DFT results

Within PBEsol, at 300 K with vibrations, ScNb5Ga2Si2 (space group Amm2) is found to have a V(300 K) from PBEsol including phonons of 16.44 Å^3/atom.